Calculated properties

compound; symmetry; theory; density [g/cm³]; energy above competing phases [meV/atom]; states at Fermi level [per eV per atom]
BaAg5; P6/mmm, hexagonal; DFT-r2SCAN; 8.22; -10; 0.55